When the reaction O-SiH2I* + NH2 → O-SiHI* + NH3 (hydrogen abstraction by a radical; following O-H* + SiH2I2 → O-SiH2I* + HI; the grafted Si is bonded to one O of the surface) on OH-terminated α-cristobalite SiO$_2$(101) with 4.9 OH nm⁻² as single silanols (1.63 nm² cell) is calculated with r2SCAN+rVV10, the ΔZPE (adsorbed reactants → transition state) is -0.02 eV, the ZPE(TS) − ZPE(separated reactants) is 0.07 eV and the ZPE correction to the reaction energy from separated reactants to separated products is 0.15 eV.
When the etch step (*Ge)2(*GeF)SiF → the surface without it + SiF2(g) (SiF2 leaving, with its neighbour's F; Ge in place of three of the site's Si neighbours) on (2×1) Si(100) with F on every dimer atom, one each (1.18 nm² cell) is calculated with r2SCAN+rVV10 (remark: the saddle covers only part of the step), the change in zero-point energy from initial state to transition state is -0.06 eV.